{"formula": "non-crystalline SiO2 with 4.1 surface OH groups per square nanometer", "case": "hexafluoroacetylacetone (enol) adsorbed, supercell area of 1.45 nm²", "xc": "r²SCAN+rVV10", "remark": "not checked against measurements; one patch of a glass that a learned potential made; the slab has a lower form", "adsorption energy for molecular (undissociated) adsorption, negative if favorable [eV]": -0.92}